We ran HSE06 on r2SCAN geometries on an In atom (bonded to 6 O; 3.11 Å from the defect) at interstitial H (charge -1; as H on metal; nearest metals Zn at 1.8 Å, In at 1.9 Å, Zn at 2.5 Å, Ga at 2.8 Å and In at 3.1 Å) in a-InGaZnO$_{4}$ (low density, 5.53 g/cc) (remark: such values missed their lab check, which had only other elements; a learned potential made the glass; usually not the lowest form at this charge) and found that its ¹¹⁵In NMR quadrupolar coupling parameter C_Q is 249 MHz.